We ran r2SCAN with a full core hole on an O atom (neighbours Zn at 2.00 Å (which has 4 O), Zn at 2.02 Å (4 O), Zn at 2.13 Å (4 O), In at 2.16 Å (5 O)) in a-InZnO (In:Zn = 1:3) (defect-free, quenched sample 1, 1 eV broadening, energy scale calibrated to ZnO's measured peak) (remark: not checked against measurements; a learned potential made the glass) and found that its peak absorption cross section at the oxygen K edge (1st peak out of 2) is 0.95 Mb and its oxygen K-edge photoabsorption cross section at peak 2 of 2 is 1.09 Mb.
When adsorbed SF<sub>4</sub> on unpassivated Si(100) with a p(2×2) buckled-dimer reconstruction (coverage 0.85 per nm², intact) is calculated with ωB97M-V//r2SCAN+rVV10 (remark: the same calculation in r2SCAN+rVV10 missed its lab check; at best metastable, as a reacted form is lower in r2SCAN+rVV10), the adsorption energy E<sub>ads</sub> (negative = exothermic) is -0.44 eV.